{"formula": "MgYPt4Al2", "case": "(11-20) film, about 9 Å thick (on the ordered crystal's own axes), with Cd for the outermost Mg", "xc": "GGA-PBEsol", "theoretical band gap [eV]": 0.00}
{"formula": "Al2MnCr", "case": "(110)-oriented film, about 10 Å thick", "xc": "HSE", "theoretical band gap [eV]": 0.00}
{"formula": "InAg8", "sg": "#139", "case": "(0 0 1) surface plane, 8.3 Å film", "xc": "HSE", "theoretical band gap [eV]": 0.00}
{"formula": "Zn5AuNi6", "sg": "#10", "xc": "HSE", "theoretical band gap [eV]": 0.00}
{"formula": "CuAsSe2", "sg": "#62", "xc": "HSE06+D3(BJ)", "theoretical band gap [eV]": 0.96}
{"formula": "Sn3Pd2RhYLa2", "sg": "#38", "case": "(0 1 0) surface plane, 13.1 Å film", "xc": "GGA-PBEsol", "theoretical band gap [eV]": 0.00}
{"formula": "Zn2CuTa", "sg": "#99", "case": "(1 1 0) surface plane, 7.9 Å film", "xc": "HISS+SOC", "theoretical band gap [eV]": 0.00}
{"formula": "PbMgS2", "sg": "#166", "case": "(11-20) surface plane, 3.9 Å film", "xc": "r2SCAN+rVV10", "theoretical band gap [eV]": 3.09}
{"formula": "AcOBr", "sg": "#129", "xc": "HSE12s", "theoretical band gap [eV]": 5.62}
{"formula": "Y5N", "sg": "R-3m", "case": "(11-20) surface, 6.9 Å film", "xc": "WC", "theoretical band gap [eV]": 0.00}
{"formula": "GaIn5AsPSb4", "sg": "#8", "xc": "AM05", "theoretical band gap [eV]": 0.00}
{"formula": "Y3Pd2Sn3", "sg": "P-62m", "case": "(10-10) surface, 6.5 Å film", "xc": "r2SCAN+SOC", "theoretical band gap [eV]": 0.00}
{"formula": "Mo2VZr3Ge4", "sg": "#38", "xc": "TM", "theoretical band gap [eV]": 0.00}
{"formula": "Al4GaN2As3", "sg": "#160", "xc": "HISS", "theoretical band gap [eV]": 0.00}
{"formula": "Na2CsF3", "sg": "#71", "case": "(0 1 0) surface plane, 6.9 Å film", "xc": "r²SCAN", "theoretical band gap [eV]": 5.57}
{"formula": "BiSn5Se6", "sg": "#12", "case": "(0 1 0) surface plane, 12.4 Å film", "xc": "HSE", "theoretical band gap [eV]": 0.00}
{"formula": "Ru5Zr4Y", "sg": "#123", "case": "(1 1 0) surface plane, 6.9 Å film", "xc": "HSE", "theoretical band gap [eV]": 0.00}
{"formula": "AgBaSi", "sg": "#194", "xc": "MS0", "theoretical band gap [eV]": 0.00}
{"formula": "Tl3Yb", "case": "(111)-oriented film, about 8 Å thick, with In for the outermost Tl", "xc": "HSE", "remark": "4f levels left out", "theoretical band gap [eV]": 0.00}
{"formula": "AlInAsSb", "sg": "#156", "case": "(11-20) surface plane, 4.3 Å film", "xc": "HSE", "theoretical band gap [eV]": 2.24}
{"formula": "Hf2Pt2AlSb", "sg": "I-42d", "case": "(110) surface, 8.8 Å film", "xc": "r2SCAN+D3(BJ)", "theoretical band gap [eV]": 0.00}
{"formula": "YScAlN3", "sg": "Cm", "xc": "AK13", "theoretical band gap [eV]": 1.41}
{"formula": "K2NaLi3Ni2O4", "sg": "C222", "xc": "r²SCAN", "theoretical band gap [eV]": 0.00}
{"formula": "Zn2CdS2Se", "sg": "#186", "case": "(10-10) surface plane, 6.8 Å film", "xc": "HSE", "theoretical band gap [eV]": 2.80}
{"formula": "LaS2", "sg": "Pnma", "case": "(100) surface, 4.0 Å film", "xc": "HSE", "remark": "doubtful: the cells may differ in a second way, such as a distortion that only some of them made, so their differences needn't come from the stated change", "theoretical band gap [eV]": 3.94}
{"formula": "NbWMo4", "sg": "Cmm2", "case": "(100) surface, 7.9 Å film", "xc": "HSE", "theoretical band gap [eV]": 0.00}
{"formula": "Al5Ga", "sg": "#187", "case": "(11-20) surface plane, 8.5 Å film", "xc": "HSE", "theoretical band gap [eV]": 0.00}
{"formula": "Ga4Ir5Nb", "sg": "#123", "case": "(1 1 0) surface plane, 8.3 Å film", "xc": "HSE", "theoretical band gap [eV]": 0.00}
{"formula": "Zn5AgPt4", "sg": "#123", "case": "(1 0 1) surface plane, 8.4 Å film", "xc": "r2SCAN+SOC", "theoretical band gap [eV]": 0.00}
{"formula": "SnPb4SSe4", "sg": "#87", "case": "(1 0 0) surface plane, 4.8 Å film", "xc": "N12-SX", "theoretical band gap [eV]": 0.83}
{"formula": "Sn2Au2Sr", "sg": "#11", "case": "(0 1 0) surface plane, 9.2 Å film", "xc": "HSE", "theoretical band gap [eV]": 0.00}
{"formula": "Ce3YAg8In4", "sg": "Pm-3m", "xc": "GGA-PBEsol", "theoretical band gap [eV]": 0.00}